DFT results

gaseous PhNO2, name: nitrobenzene by ωB97X-D3(BJ) -> bond distance d(N–O) 1.213 Å, bond distance d(N–C) 1.483 Å, bond length d_C–C 1.392 Å, bond distance d(C–H) 1.090 Å